Calculated properties

r2SCAN on HSE06 geometries gives S on C's site next to vanadium (V, which isn't a vacancy) on Si's site in 4H-SiC (P63mc) (4H polytype, charge +1, spin 1, on the quasi-cubic site of C and the quasi-cubic site of Si, about C3v symmetry, nucleus: C with 4 Si at 1.93 to 1.95 Å and 1 V at 2.48 Å, 2.48 Å from the atom with the most spin) (remark: in a test radical the isotropic part was over 25% off the all-electron value) an isotropic ¹³C hyperfine coupling constant of -0.49 MHz and a dipolar part of the ¹³C hyperfine interaction, (A∥ − A_iso)/2 of 0.31 MHz.
ωB97X-D3(BJ) predicts that the gas-phase metathesis reaction Pt(C5H7O2)2 + BCl₃ ⟶ Pt(C5H7O2)Cl + BCl₂OC(CH₃)(CHC(CH₃)(O)) (acac: acetylacetonate) has a molar entropy of the transition structure for elementary step 2 of 2 on the singlet PES relative to the separated reactants (298 K, 1 bar) of -166.4 J/(mol K) and a ZPE(TS) − ΣZPE(separated reactants) for step 2 of 2 on the singlet path of 2.6 kJ/mol.
RPBE//r2SCAN+rVV10 predicts that the etch step (*Ge)(*GeH)2Ge(OCH3) + HF(g) → (*Ge)(*GeH)GeF(OCH3) + *GeH2 (HF breaking the Ge-Ge chain bond) on Ge(110) surface with each topmost Ge atom bonded to one H atom (A_cell = 1.36 nm²) (remark: not checked against measurements) has an E_ads = E(surface + reactant) − E(surface) − E(reactant) of -0.19 eV, an energy of reaction (infinitely separated reactants to product) of 1.19 eV and a reaction energy at the most favourable site found (product relative to separated reactants) of 1.12 eV.
ωB97X-D3(BJ) predicts that the transition state of the gas-phase protolysis Ti(CH3O)I3 + CH3OH → Ti(CH3O)2I2 + HI (singlet path) has a r_Ti–I (breaking bond) of 3.62 Å, a breaking-bond Ti-I MBO of 0.20, a r_H–O (breaking bond) of 1.19 Å, a breaking-bond H-O MBO of 0.42, a forming Ti–O bond length of 1.89 Å and a Mayer's bond order for the nascent titanium-oxygen bond of 0.69.